Relaxed structures from a DFT study of these cases:
- an O vacancy with added 2 H near the interface of monoclinic HfO2(001) on amorphous SiO2
- an O vacancy near the interface of monoclinic HfO2(001) on amorphous SiO2

They can include metastable forms and reference structures, such as a clean host or a free molecule. Learned potentials proposed many of the starting structures, and made any amorphous part.

A periodic cell (H2Hf50O177Si39, charge +2), relaxed in r2SCAN:
268
Lattice="11.4649 0 0 0.1224 11.5557 0 0 0 26.6217" pbc="T T T"
O 0.532 4.065 0.047
O 10.511 1.821 0.101
O 2.911 8.624 0.088
O 7.961 8.826 0.091
O 3.467 11.315 0.078
O 1.192 6.72 0.217
O 6.195 4.142 0.29
O 2.812 2.289 0.499
O 9.661 5.307 0.499
O 0.621 9.305 0.505
O 7.481 0.259 0.599
Hf 5.714 11.397 0.641
O 5.489 7 0.752
Hf 3.578 6.769 0.952
Hf 10.027 9.009 0.956
Hf 0.809 2.228 1.199
Hf 7.8 4.487 1.223
Hf 4.756 3.179 1.346
Hf 9.154 0.775 1.38
Hf 2.441 10.093 1.527
Hf 0.152 5.571 1.558
Hf 6.856 7.991 1.65
O 1.225 0.308 1.77
O 8.352 2.688 1.817
O 3.652 4.885 1.753
O 5.889 9.733 1.883
O 10.666 7.35 2.002
O 5.509 1.452 2.353
O 7.782 6.168 2.447
O 10.166 10.689 2.401
O 0.945 3.772 2.529
O 3.328 8.358 2.565
O 10.855 1.743 2.742
O 8.647 8.671 2.717
O 6.336 4.024 2.814
O 1.712 6.27 2.809
O 3.884 10.964 2.782
O 3.568 2.84 3.214
O 10.338 5.1 3.212
O 8.16 0.548 3.262
O 1.273 9.727 3.256
O 5.928 7.586 3.486
Hf 0.379 11.55 3.633
Hf 7.182 2.291 3.656
Hf 2.663 4.613 3.663
Hf 9.533 6.968 3.686
Hf 4.883 9.354 3.727
Hf 4.016 1.055 4.002
Hf 10.901 3.351 4.126
Hf 6.36 5.693 4.134
Hf 1.814 7.932 4.096
Hf 8.717 10.309 4.072
O 1.98 0.772 4.418
O 8.9 2.995 4.536
O 4.361 5.402 4.458
O 6.706 10.03 4.465
O 11.269 7.543 4.571
O 5.904 1.318 5.032
O 10.59 10.551 5.045
O 1.343 3.632 5.083
O 8.255 5.929 5.099
O 3.683 8.248 5.144
O 11.198 1.472 5.355
O 6.643 3.787 5.376
O 2.1 6.079 5.405
O 8.997 8.396 5.378
O 4.426 10.721 5.362
O 3.64 2.058 5.892
O 10.537 4.422 5.929
O 1.41 9 5.901
O 8.331 11.357 5.907
O 5.999 6.612 6.035
Hf 1.647 1.74 6.261
Hf 8.531 4.064 6.313
Hf 3.974 6.372 6.331
Hf 10.908 8.628 6.315
Hf 6.342 10.978 6.272
Hf 9.958 0.424 6.695
Hf 5.364 2.759 6.681
Hf 0.814 5.062 6.739
Hf 7.736 7.365 6.746
Hf 3.154 9.656 6.713
O 4.4 4.539 7.106
O 6.781 9.157 7.116
O 2.22 11.468 7.081
O 9.113 2.294 7.231
O 11.391 6.875 7.263
O 10.925 10.289 7.632
O 6.28 1.073 7.668
O 1.683 3.367 7.68
O 8.614 5.683 7.733
O 4.047 7.978 7.742
O 0.155 1.275 7.995
O 7.074 3.632 7.969
O 2.479 5.943 8.028
O 4.841 10.534 7.971
O 9.406 8.189 8.056
O 8.831 0.07 8.503
O 4.313 2.437 8.537
O 2.025 9.287 8.49
O 11.164 4.697 8.606
O 6.701 7.069 8.653
Hf 7.977 1.882 8.901
Hf 3.374 4.243 8.932
Hf 5.708 8.824 8.93
Hf 1.163 11.107 8.875
Hf 10.303 6.523 9.045
Hf 4.784 0.624 9.256
Hf 0.226 2.897 9.348
Hf 7.166 5.232 9.339
Hf 9.433 9.837 9.309
Hf 2.533 7.549 9.402
O 2.817 0.153 9.752
O 5.161 4.967 9.791
O 7.435 9.525 9.767
O 0.55 7.134 10.007
O 9.696 2.189 10.132
O 2.033 3.288 10.227
O 11.257 10.213 10.175
O 6.641 0.876 10.271
O 9.023 5.37 10.309
O 4.428 7.79 10.331
O 7.382 3.359 10.501
O 0.654 1.049 10.591
O 2.897 5.649 10.606
O 5.189 10.264 10.654
O 9.735 7.99 10.851
O 4.375 1.641 11.055
O 2.097 8.931 11.091
O 9.01 10.965 11.118
O 11.252 3.882 11.222
Hf 9.224 3.757 11.55
Hf 4.807 6.012 11.525
O 6.808 6.253 11.489
Hf 10.575 0.267 11.645
Hf 2.521 1.091 11.561
Hf 7.124 10.51 11.552
Hf 6.179 2.269 11.794
Hf 0.17 8.297 11.757
Hf 1.553 4.618 11.918
Hf 3.747 9.566 11.892
O 5.116 3.993 12.385
O 1.539 6.85 12.528
Hf 8.405 7.16 12.482
O 7.463 8.906 12.569
O 11.305 10.194 12.646
O 2.577 2.947 12.764
O 7.147 0.641 12.911
O 4.027 7.716 12.946
O 7.762 3.023 13
O 9.403 5.1 13.029
O 9.704 1.436 13.082
O 3.364 5.307 13.232
O 0.801 0.644 13.265
O 10.563 7.221 13.296
O 4.868 1.849 13.519
Si 3.968 3.483 13.471
O 5.215 10.515 13.456
O 0.496 4.808 13.587
Si 2.791 6.822 13.557
Si 8.23 1.629 13.717
H 0.816 1.4 13.874
Si 10.653 5.66 13.948
O 1.61 9.425 14.037
H 5.754 9.896 13.99
Si 0.499 10.714 14.176
Si 4.794 0.424 14.321
O 7.993 6.892 14.396
O 3.319 0.32 14.88
O 10.516 10.387 14.896
O 3.899 3.595 15.042
O 2.453 7.205 15.084
O 8.019 1.65 15.318
O 5.836 0.346 15.523
O 10.481 5.415 15.536
Si 1.854 8.658 15.495
O 1.119 11.409 15.61
Si 8.118 7.312 15.945
O 9.203 8.502 16.084
Si 2.628 11.217 16.128
O 0.425 8.593 16.214
Si 10.48 9.445 16.218
Si 6.737 1.438 16.336
O 2.915 9.614 16.255
O 6.67 7.793 16.439
O 5.903 2.816 16.542
Si 4.491 3.638 16.537
O 4.639 5.204 16.855
O 8.594 6.169 17.01
Si 10.095 5.574 17.117
O 2.974 0.354 17.477
O 3.362 2.972 17.468
O 4.421 7.76 17.627
O 10.376 10.312 17.553
O 7.102 0.785 17.751
O 11.205 6.571 17.756
Si 5.947 8.32 17.779
O 6.246 9.903 17.804
Si 3.982 6.223 17.942
O 2.377 6.09 17.961
O 10.096 4.301 18.149
Si 2.893 1.713 18.359
Si 6.975 11.034 18.715
O 1.363 1.85 18.818
Si 0.996 6.361 18.767
Si 10.049 10.57 19.109
O 6.487 7.716 19.188
O 4.674 5.789 19.336
O 8.434 10.626 19.293
O 10.671 0.38 19.52
O 3.934 1.601 19.561
O 1.218 7.689 19.632
Si 10.674 4.271 19.705
O 0.611 5.094 19.696
O 5.918 11.291 19.902
Si 0.303 1.461 19.989
O 10.682 9.38 20.006
Si 5.958 6.46 20.064
O 7.184 5.437 20.248
O 10.93 2.797 20.278
Si 0.671 8.889 20.537
O 1.78 10.084 20.474
Si 4.772 0.742 20.64
O 9.658 4.95 20.76
O 1.152 0.944 21.281
O 5.757 1.749 21.409
Si 8.209 5.031 21.438
O 5.404 6.861 21.537
O 3.775 11.527 21.548
Si 2.182 11.184 21.615
O 7.696 3.591 22.042
O 5.169 4.213 21.99
O 0.535 8.423 22.082
Si 6.2 3.001 22.303
Si 4.999 5.71 22.599
O 8.215 6.19 22.597
O 3.511 5.83 23.148
O 1.74 10.542 23.056
Si 0.759 9.276 23.433
O 6.056 2.435 23.828
O 5.985 5.82 23.879
Si 7.386 6.591 23.945
O 10.798 9.766 23.992
O 7.122 8.155 24.228
O 10.152 0.67 24.318
O 11.196 2.978 24.41
O 1.74 4.573 24.377
O 8.297 10.401 24.492
O 3.545 1.411 24.566
Si 3.226 5.128 24.583
O 1.361 8.338 24.599
O 10.767 5.519 24.739
Si 9.825 10.743 24.802
Si 4.835 2.4 24.862
O 4.186 3.866 24.95
Si 0.337 4.333 25.051
Si 11.097 1.598 25.192
O 8.187 6.016 25.239
Si 7.29 9.391 25.269
O 1.142 1.081 25.667
O 3.446 6.169 25.742
Si 9.713 6.216 25.738
O 5.959 10.176 25.704
Si 2.78 1.085 25.956
O 10.167 7.722 26.001
Si 1.408 8.195 26.195
O 5.253 1.804 26.338
O 9.988 10.76 26.427

A periodic cell (H2Hf50O177Si39, charge +2), relaxed in r2SCAN:
268
Lattice="11.4649 0 0 0.1224 11.5557 0 0 0 26.6217" pbc="T T T"
O 0.541 4.063 0.032
O 10.495 1.822 0.091
O 2.889 8.621 0.076
O 7.943 8.835 0.105
O 3.45 11.302 0.084
O 1.174 6.718 0.187
O 6.138 4.139 0.295
O 2.785 2.275 0.501
O 9.656 5.274 0.531
O 0.597 9.296 0.49
O 7.454 0.244 0.609
O 5.467 6.989 0.743
Hf 5.684 11.387 0.655
Hf 3.554 6.758 0.921
Hf 10.005 9 0.952
Hf 0.786 2.217 1.197
Hf 7.756 4.475 1.214
Hf 9.129 0.77 1.377
Hf 4.717 3.167 1.366
Hf 2.411 10.079 1.525
Hf 0.137 5.565 1.553
O 3.61 4.877 1.747
Hf 6.829 7.977 1.653
O 1.2 0.3 1.776
O 8.309 2.673 1.803
O 5.853 9.714 1.883
O 10.639 7.338 1.996
O 5.475 1.433 2.369
O 7.753 6.147 2.448
O 10.135 10.676 2.394
O 0.913 3.757 2.527
O 3.293 8.341 2.554
O 10.821 1.728 2.737
O 8.619 8.652 2.713
O 6.301 4.007 2.817
O 1.677 6.258 2.804
O 3.851 10.947 2.787
O 3.528 2.821 3.226
O 10.332 5.094 3.227
O 1.238 9.711 3.248
O 8.138 0.536 3.271
O 5.893 7.56 3.484
Hf 0.341 11.532 3.631
Hf 7.14 2.268 3.66
Hf 2.619 4.598 3.666
Hf 9.498 6.946 3.682
Hf 4.84 9.328 3.725
Hf 3.98 1.033 4.017
Hf 10.859 3.332 4.126
Hf 6.323 5.671 4.141
Hf 1.772 7.915 4.089
Hf 8.677 10.284 4.067
O 1.945 0.736 4.439
O 8.855 3.004 4.508
O 4.324 5.37 4.462
O 6.664 10.005 4.456
O 11.229 7.538 4.557
O 5.869 1.286 5.044
O 10.549 10.524 5.04
O 1.304 3.604 5.093
O 8.219 5.898 5.107
O 3.642 8.217 5.14
O 11.155 1.442 5.351
O 6.593 3.75 5.393
O 2.056 6.05 5.391
O 8.947 8.361 5.368
O 4.385 10.69 5.364
O 3.602 2.032 5.912
O 1.363 8.981 5.896
O 8.289 11.285 5.92
O 10.49 4.361 5.951
O 5.957 6.575 6.041
Hf 1.602 1.708 6.272
Hf 8.479 4.026 6.318
Hf 3.931 6.342 6.326
Hf 10.854 8.602 6.309
Hf 6.301 10.928 6.276
Hf 9.914 0.39 6.69
Hf 5.327 2.712 6.708
Hf 0.763 5.041 6.738
Hf 3.103 9.625 6.712
Hf 7.701 7.321 6.754
O 4.372 4.507 7.13
O 6.71 9.093 7.116
O 2.203 11.451 7.119
O 8.985 2.215 7.154
O 11.307 6.829 7.216
O 10.882 10.259 7.642
O 6.206 1.009 7.678
O 1.664 3.345 7.705
O 4.002 7.947 7.741
O 8.569 5.628 7.76
O 0.126 1.257 7.982
O 7.022 3.586 8.009
O 2.436 5.93 7.996
O 9.345 8.165 8.024
O 4.782 10.48 7.972
O 8.797 0.047 8.51
O 1.984 9.259 8.475
O 4.258 2.377 8.586
O 11.172 4.673 8.622
O 6.654 6.997 8.681
Hf 7.937 1.845 8.895
Hf 3.293 4.216 8.895
Hf 5.651 8.749 8.94
Hf 1.109 11.07 8.894
Hf 10.236 6.478 9.035
Hf 4.702 0.52 9.252
Hf 9.374 9.799 9.304
Hf 0.203 2.865 9.366
Hf 7.134 5.175 9.401
Hf 2.472 7.523 9.402
O 7.366 9.515 9.738
O 2.737 0.106 9.854
O 9.674 2.391 9.892
O 5.11 4.811 9.854
O 0.508 7.103 9.903
O 11.209 10.102 10.187
O 6.52 0.843 10.301
O 2.102 3.105 10.305
O 4.386 7.661 10.334
O 8.995 5.321 10.369
O 0.476 0.939 10.588
O 7.381 3.273 10.556
O 2.807 5.566 10.559
O 5.116 10.238 10.622
H 3.928 2.521 10.668
O 9.64 7.897 10.741
O 2.016 8.972 11.045
O 4.263 1.72 11.103
O 8.949 10.953 11.104
O 11.316 3.847 11.262
Hf 4.732 5.946 11.5
O 6.74 6.13 11.495
Hf 9.283 3.636 11.578
Hf 7.082 10.447 11.557
Hf 2.21 1.128 11.681
Hf 11.525 8.237 11.683
Hf 6.247 2.236 11.844
Hf 10.719 11.494 11.822
Hf 3.589 9.734 11.856
Hf 1.593 4.612 12.024
Hf 8.395 7.047 12.413
O 5.046 3.82 12.482
O 1.492 6.919 12.476
O 7.458 8.79 12.459
O 10.994 9.823 12.715
O 7.213 0.638 12.914
O 9.691 1.571 12.852
O 2.568 2.916 12.882
O 0.812 0.576 13.146
O 7.694 3.032 13.074
O 9.396 4.949 13.077
O 3.873 8.101 13.059
O 3.421 5.584 13.171
O 10.485 7.097 13.185
O 5.431 10.447 13.319
Si 2.734 7.032 13.523
O 4.765 1.568 13.611
Si 4.034 3.116 13.556
O 0.528 4.846 13.642
Si 8.302 1.645 13.692
H 5.688 9.624 13.782
Si 10.617 5.61 13.951
O 1.627 9.82 14.26
Si 4.971 0.146 14.419
O 8.058 6.92 14.371
Si 0.821 11.253 14.507
O 3.974 3.591 15.043
O 2.234 7.373 15.034
O 10.748 11.034 15.002
O 3.85 11.103 15.174
O 8.233 1.635 15.309
O 6.12 0.289 15.494
O 10.424 5.403 15.54
Si 1.578 8.766 15.533
O 8.915 9.136 15.509
O 1.438 0.373 15.796
Si 8.216 7.674 15.78
O 11.48 8.663 15.898
Si 10.303 9.793 15.982
Si 6.936 1.428 16.314
O 6.063 2.795 16.433
O 6.752 7.875 16.409
Si 2.817 11.103 16.424
Si 4.654 3.622 16.507
O 2.4 9.552 16.704
O 4.813 5.188 16.814
O 9.05 6.932 16.974
Si 10.275 5.881 17.086
O 3.574 2.921 17.463
O 10.197 10.356 17.469
O 0.176 6.605 17.562
O 3.348 0.283 17.677
O 4.58 7.748 17.673
O 7.23 0.821 17.769
Si 6.096 8.341 17.805
O 6.362 9.929 17.861
Si 4.215 6.184 17.957
O 2.636 5.995 18.099
O 10.024 4.721 18.224
Si 3.09 1.719 18.417
O 1.519 1.802 18.727
Si 1.227 6.386 18.771
Si 7.053 11.092 18.759
Si 10.085 10.603 19.058
O 6.677 7.716 19.194
O 4.979 5.704 19.292
O 10.778 0.391 19.403
O 8.494 10.7 19.398
O 1.388 7.738 19.617
O 4.025 1.776 19.71
Si 10.72 4.409 19.697
O 0.674 5.195 19.71
Si 0.386 1.505 19.86
O 10.789 9.388 19.864
O 5.94 11.372 19.887
O 10.992 2.854 19.996
Si 6.168 6.458 20.082
O 7.406 5.472 20.332
O 1.838 10.16 20.447
Si 0.762 8.937 20.476
Si 4.838 0.803 20.711
O 9.821 4.909 20.945
O 1.177 1.027 21.212
O 5.882 1.708 21.526
O 5.504 6.842 21.518
O 3.678 0.03 21.57
Si 8.35 5.026 21.57
Si 2.197 11.265 21.595
O 5.254 4.195 21.971
O 0.561 8.493 22.025
O 7.783 3.596 22.151
Si 6.281 3.007 22.377
Si 5.049 5.693 22.568
O 8.302 6.182 22.728
O 1.709 10.621 23.025
O 3.548 5.808 23.086
Si 0.753 9.328 23.395
O 6.079 2.486 23.91
O 5.994 5.797 23.88
Si 7.382 6.576 24.018
O 10.778 9.782 23.956
O 10.129 0.677 24.316
O 1.696 4.68 24.335
O 7.105 8.141 24.267
O 11.243 2.96 24.395
Si 3.213 5.154 24.537
O 8.277 10.395 24.49
O 3.543 1.401 24.573
O 1.35 8.387 24.571
O 10.689 5.471 24.746
Si 9.807 10.745 24.79
Si 4.813 2.414 24.888
O 4.119 3.862 24.932
Si 0.327 4.339 25.04
Si 11.094 1.59 25.186
Si 7.273 9.396 25.284
O 8.123 6 25.352
O 1.128 1.05 25.667
O 3.451 6.199 25.692
O 5.938 10.178 25.709
Si 9.68 6.187 25.775
Si 2.765 1.071 25.958
O 10.136 7.698 26
Si 1.389 8.198 26.167
O 5.217 1.805 26.363
O 9.972 10.752 26.415

A periodic cell (H2Hf50O177Si39, charge +2), relaxed in r2SCAN:
268
Lattice="11.4649 0 0 0.1224 11.5557 0 0 0 26.6217" pbc="T T T"
O 0.528 4.074 0.036
O 10.477 1.835 0.091
O 2.878 8.635 0.076
O 7.929 8.839 0.104
O 3.433 11.312 0.083
O 1.173 6.727 0.197
O 6.122 4.15 0.302
O 2.772 2.286 0.509
O 9.64 5.286 0.534
O 0.585 9.303 0.493
O 7.44 0.249 0.616
Hf 5.669 11.393 0.645
O 5.461 6.995 0.741
Hf 3.547 6.769 0.91
Hf 9.99 9.011 0.95
Hf 0.769 2.231 1.199
Hf 7.74 4.489 1.22
Hf 9.115 0.784 1.379
Hf 4.7 3.179 1.369
Hf 2.393 10.091 1.526
Hf 0.124 5.578 1.558
Hf 6.816 7.989 1.655
O 1.178 0.309 1.775
O 8.29 2.686 1.805
O 3.592 4.895 1.751
O 5.829 9.72 1.876
O 10.626 7.352 2
O 5.46 1.448 2.372
O 10.12 10.69 2.396
O 0.899 3.769 2.533
O 7.74 6.162 2.456
O 3.274 8.35 2.558
O 10.803 1.746 2.735
O 8.604 8.667 2.713
O 6.286 4.024 2.825
O 1.652 6.269 2.824
O 3.834 10.965 2.781
O 3.521 2.843 3.236
O 10.317 5.11 3.233
O 8.129 0.554 3.277
O 1.229 9.729 3.263
O 5.876 7.573 3.487
Hf 0.324 11.551 3.632
Hf 7.126 2.284 3.663
Hf 2.605 4.614 3.674
Hf 9.483 6.961 3.684
Hf 4.818 9.341 3.718
Hf 3.964 1.046 4.017
Hf 10.842 3.348 4.131
Hf 6.306 5.686 4.15
Hf 1.754 7.928 4.1
Hf 8.663 10.298 4.066
O 1.926 0.774 4.427
O 6.645 10.026 4.442
O 8.836 3.033 4.51
O 4.308 5.386 4.477
O 11.213 7.553 4.565
O 5.853 1.302 5.048
O 10.533 10.539 5.044
O 1.289 3.625 5.1
O 8.204 5.914 5.117
O 3.63 8.231 5.154
O 11.131 1.459 5.34
O 4.358 10.705 5.344
O 6.573 3.768 5.404
O 2.044 6.07 5.411
O 8.929 8.376 5.369
O 3.589 2.041 5.933
O 1.348 8.98 5.917
O 8.27 11.297 5.921
O 10.479 4.375 5.966
O 5.944 6.587 6.055
Hf 1.581 1.737 6.265
Hf 8.463 4.048 6.33
Hf 3.918 6.362 6.342
Hf 10.833 8.623 6.315
Hf 6.279 10.948 6.253
Hf 9.889 0.412 6.688
Hf 5.312 2.74 6.719
Hf 3.089 9.642 6.715
Hf 0.746 5.072 6.751
Hf 7.695 7.33 6.762
O 8.95 2.228 7.144
O 4.346 4.525 7.148
O 6.701 9.108 7.096
O 2.158 11.454 7.079
O 11.294 6.858 7.232
O 10.874 10.282 7.647
O 6.185 1.027 7.678
O 1.646 3.375 7.718
O 8.562 5.646 7.781
O 3.994 7.957 7.771
O 4.769 10.503 7.916
O 0.101 1.295 7.951
O 7 3.61 8.019
O 2.425 5.957 8.028
O 9.331 8.193 8.031
O 8.803 0.075 8.522
O 1.997 9.297 8.517
O 4.266 2.415 8.63
O 11.156 4.719 8.636
O 6.645 7.016 8.698
Hf 7.907 1.864 8.903
Hf 3.28 4.247 8.916
Hf 5.669 8.782 8.911
Hf 1.075 11.102 8.861
Hf 10.222 6.522 9.056
Hf 4.72 0.504 9.228
Hf 0.146 2.899 9.342
Hf 9.369 9.823 9.332
Hf 7.104 5.193 9.43
Hf 2.477 7.558 9.432
O 7.37 9.545 9.721
O 2.7 0.21 9.772
O 9.633 2.446 9.864
O 5.082 4.871 9.863
O 0.529 7.136 9.918
O 11.237 10.126 10.201
O 6.523 0.844 10.3
O 2.051 3.091 10.318
O 8.969 5.367 10.409
O 4.392 7.764 10.43
O 0.409 0.995 10.543
H 4.098 2.442 10.471
O 5.103 10.233 10.497
O 7.344 3.284 10.571
O 2.812 5.576 10.603
O 9.677 7.913 10.735
O 4.267 1.702 11.081
O 8.945 10.953 11.125
O 2.095 8.951 11.158
O 11.282 3.847 11.259
Hf 2.174 1.225 11.52
O 6.711 6.101 11.531
Hf 9.25 3.646 11.588
Hf 4.72 5.889 11.615
Hf 7.049 10.44 11.594
Hf 0.098 8.234 11.719
Hf 10.712 11.485 11.827
Hf 6.241 2.197 11.878
Hf 3.857 9.408 11.88
Hf 1.56 4.595 12.04
H 3.154 11.211 12.251
Hf 8.412 7.025 12.394
O 7.481 8.745 12.373
O 5.033 3.818 12.491
O 1.501 6.87 12.529
O 10.976 9.81 12.722
O 2.54 2.866 12.841
O 7.261 0.635 12.915
O 9.721 1.591 12.856
O 0.876 0.519 13.047
O 4.02 7.713 13.004
O 5.381 10.547 13.025
O 7.697 3.025 13.078
O 9.377 4.936 13.099
O 10.508 7.067 13.168
O 3.313 5.375 13.252
Si 4 3.078 13.546
O 4.79 1.568 13.562
Si 2.731 6.864 13.584
Si 8.331 1.648 13.7
O 0.497 4.797 13.658
Si 10.602 5.591 13.964
Si 5.053 0.043 14.248
O 1.678 9.773 14.2
O 8.117 6.944 14.36
Si 0.895 11.229 14.435
O 3.913 11.04 15.028
O 10.832 11.038 14.974
O 3.877 3.466 15.057
O 2.304 7.36 15.06
O 8.241 1.629 15.312
O 6.159 0.223 15.384
Si 1.639 8.769 15.516
O 8.975 9.159 15.507
O 10.428 5.4 15.555
O 1.542 0.381 15.682
Si 8.26 7.701 15.769
O 11.544 8.671 15.889
Si 10.37 9.81 15.965
Si 6.904 1.362 16.259
Si 2.929 11.112 16.305
O 6.013 2.721 16.387
O 6.794 7.867 16.394
Si 4.619 3.568 16.487
O 4.791 5.149 16.73
O 2.475 9.581 16.651
O 9.094 6.968 16.974
Si 10.296 5.895 17.097
O 10.279 10.393 17.446
O 3.466 0.319 17.54
O 3.563 2.96 17.53
O 0.212 6.601 17.559
O 4.597 7.694 17.629
O 7.189 0.772 17.724
Si 6.103 8.308 17.776
Si 4.237 6.131 17.909
O 6.322 9.898 17.854
O 2.66 5.966 18.107
O 10.038 4.739 18.237
Si 3.117 1.673 18.387
O 1.541 1.663 18.69
Si 7.045 11.053 18.731
Si 1.257 6.381 18.774
Si 10.102 10.589 19.037
O 5.037 5.631 19.217
O 6.685 7.683 19.166
O 8.502 10.654 19.334
O 10.759 0.377 19.455
O 1.426 7.737 19.616
O 4.03 1.696 19.695
Si 10.746 4.403 19.698
O 0.686 5.211 19.728
Si 0.413 1.47 19.849
O 10.806 9.362 19.831
O 5.975 11.332 19.903
O 11.064 2.849 19.951
Si 6.182 6.415 20.041
O 7.43 5.45 20.326
O 1.845 10.157 20.447
Si 0.775 8.93 20.466
Si 4.857 0.758 20.711
O 9.836 4.856 20.959
O 1.207 1.025 21.212
O 5.886 1.688 21.521
O 5.481 6.802 21.46
Si 8.361 5.003 21.571
Si 2.214 11.255 21.599
O 3.823 11.551 21.587
O 5.242 4.17 21.961
O 0.556 8.495 22.017
O 7.776 3.585 22.16
Si 6.275 2.988 22.372
Si 5.041 5.675 22.538
O 8.313 6.173 22.72
O 1.713 10.615 23.027
O 3.544 5.799 23.073
Si 0.748 9.329 23.389
O 5.992 5.803 23.845
O 6.065 2.475 23.908
Si 7.382 6.575 23.999
O 10.775 9.791 23.951
O 10.118 0.686 24.316
O 1.694 4.682 24.342
O 7.103 8.14 24.258
O 11.228 2.974 24.398
Si 3.212 5.16 24.529
O 8.271 10.396 24.487
O 3.525 1.415 24.577
O 1.334 8.387 24.572
O 10.688 5.486 24.751
Si 9.801 10.751 24.786
Si 4.802 2.42 24.888
O 4.121 3.873 24.936
Si 0.321 4.349 25.043
Si 11.077 1.603 25.187
O 8.114 6.001 25.341
Si 7.265 9.396 25.277
O 1.112 1.068 25.673
O 3.448 6.213 25.68
O 5.931 10.183 25.703
Si 9.667 6.194 25.775
Si 2.749 1.084 25.962
O 10.124 7.705 26.004
Si 1.378 8.207 26.168
O 5.203 1.813 26.366
O 9.962 10.76 26.413
